single Nb adatom at a close-packed step of Mo(110) by transition-state theory on r2SCAN+rVV10 (remark: this method missed its lab check on barriers; the slab's magnetism may be an artefact) → rate per path of descending the step by a hop (25 °C) 1e-14 s⁻¹, rate per path of descending the step by a hop (100 °C) 2.1e-09 s⁻¹, rate per path of descending the step by a hop (250 °C) 0.0024 s⁻¹, rate per path of descending the step by a hop (400 °C) 5.4 s⁻¹
single Ir adatom at a close-packed step of Ag(100) by transition-state theory on PBEsol with r2SCAN+rVV10's prefactor (remark: the same calculation in r2SCAN+rVV10 missed its lab check on barriers; the adatom is metastable, as it's lower once it enters or rearranges the surface) → rate per path of descending the step by a hop (25 °C) 5.7e-18 s⁻¹, rate per path of descending the step by a hop (100 °C) 5.7e-12 s⁻¹, rate per path of descending the step by a hop (250 °C) 4e-05 s⁻¹, rate per path of descending the step by a hop (400 °C) 0.25 s⁻¹
isolated Ag(ads) at step B (triangular microfacet) of Re(0001) by transition-state theory on RPBE with r2SCAN+rVV10's prefactor (remark: the same calculation in r2SCAN+rVV10 missed its lab check on barriers) → rate per path of descending the step by a hop (25 °C) 8.4e+07 s⁻¹, rate per path of descending the step by a hop (100 °C) 5.5e+08 s⁻¹, rate per path of descending the step by a hop (250 °C) 4.6e+09 s⁻¹, rate per path of descending the step by a hop (400 °C) 1.5e+10 s⁻¹
isolated Ti(ads) at step B (triangular microfacet) of Pt(111) by transition-state theory on RPBE with PBEsol's prefactor (remark: the same calculation in r2SCAN+rVV10 missed its lab check on barriers; the adatom is metastable, as it's lower once it enters or rearranges the surface; the program warned about an electronic state) → rate per path of descending the step by a hop (25 °C) 2.5 s⁻¹, rate per path of descending the step by a hop (100 °C) 680 s⁻¹, rate per path of descending the step by a hop (250 °C) 410000 s⁻¹, rate per path of descending the step by a hop (400 °C) 1.4e+07 s⁻¹
isolated Hf(ads) at step B (triangular microfacet) of Ir(111) by transition-state theory on RPBE with r2SCAN+rVV10's prefactor (remark: the same calculation in r2SCAN+rVV10 missed its lab check on barriers) → rate per path of descending the step by a hop (25 °C) 0.014 s⁻¹, rate per path of descending the step by a hop (100 °C) 10 s⁻¹, rate per path of descending the step by a hop (250 °C) 17000 s⁻¹, rate per path of descending the step by a hop (400 °C) 1.1e+06 s⁻¹
isolated Hf(ads) at step B (triangular microfacet) of Ti(0001) by transition-state theory on PBEsol (remark: the same calculation in r2SCAN+rVV10 missed its lab check on barriers; the adatom is metastable, as it's lower once it enters or rearranges the surface) → rate per path of descending the step by a hop (25 °C) 1.5e-14 s⁻¹, rate per path of descending the step by a hop (100 °C) 2.3e-09 s⁻¹, rate per path of descending the step by a hop (250 °C) 0.0020 s⁻¹, rate per path of descending the step by a hop (400 °C) 3.9 s⁻¹
single Ta adatom at a close-packed step of V(110) by transition-state theory on PBEsol (remark: the same calculation in r2SCAN+rVV10 missed its lab check on barriers; the adatom is metastable, as it's lower once it enters or rearranges the surface) → rate per path of descending the step by a hop (25 °C) 4.2e-15 s⁻¹, rate per path of descending the step by a hop (100 °C) 9.2e-10 s⁻¹, rate per path of descending the step by a hop (250 °C) 0.0011 s⁻¹, rate per path of descending the step by a hop (400 °C) 2.6 s⁻¹
lone Mn adatom at a square-microfaceted A step on Hf(0001) by transition-state theory on PBEsol (remark: the same calculation in r2SCAN+rVV10 missed its lab check on barriers; functionals disagree on its spin; the prefactor is assumed, and may be tenfold off) → rate per path of descending the step by a hop (25 °C) 460000 s⁻¹, rate per path of descending the step by a hop (100 °C) 9.4e+06 s⁻¹, rate per path of descending the step by a hop (250 °C) 3e+08 s⁻¹, rate per path of descending the step by a hop (400 °C) 2e+09 s⁻¹
single Mn adatom at a close-packed step of Rh(100) by transition-state theory on PBEsol (remark: the same calculation in r2SCAN+rVV10 missed its lab check on barriers) → rate per path of descending the step by a hop (25 °C) 5.5e-07 s⁻¹, rate per path of descending the step by a hop (100 °C) 0.0034 s⁻¹, rate per path of descending the step by a hop (250 °C) 71 s⁻¹, rate per path of descending the step by a hop (400 °C) 18000 s⁻¹
a single Ru adatom at a B step (with a triangular microfacet) of Pd(111) by transition-state theory on r2SCAN+rVV10 with PBEsol's prefactor (remark: this method missed its lab check on barriers; the adatom is metastable, as it's lower once it enters or rearranges the surface; the slab's magnetism may be an artefact) → rate per path of descending the step by a hop (25 °C) 33 s⁻¹, rate per path of descending the step by a hop (100 °C) 5000 s⁻¹, rate per path of descending the step by a hop (250 °C) 1.5e+06 s⁻¹, rate per path of descending the step by a hop (400 °C) 3.6e+07 s⁻¹
single Cr adatom at a close-packed step of Cu(100) by transition-state theory on r2SCAN+rVV10 (remark: this method missed its lab check on barriers) → rate per path of descending the step by a hop (25 °C) 5.8 s⁻¹, rate per path of descending the step by a hop (100 °C) 1400 s⁻¹, rate per path of descending the step by a hop (250 °C) 700000 s⁻¹, rate per path of descending the step by a hop (400 °C) 2.2e+07 s⁻¹